Computed values

According to r2SCAN+rVV10, a short-circuited RuO2(100)/ZrO2(001)/RuO2(100) capacitor with a polar Pca2_1 film and O-terminated electrodes (8 cation planes thick, rutile RuO2 strained to fit the film, abrupt single-domain model, polarization counted from cubic fluorite, polarized from bottom to top, with one O moved from the film's outermost layer into the electrode at the top interface, one per 80 Å², neutral cell) (remark: not checked against measurements; an electrode reconstructed; the film's middle turned into the tetragonal phase) has a number of electrons donated by the defect to the bottom electrode's own atoms (Bader analysis) of 0.07, an electrons transferred from defect to top-electrode atoms (Bader) of 0.03, a q_Bader of the moved O of -0.65 e and a penetration depth of the moved O into the electrode, measured from its first metal plane of 1.93 Å.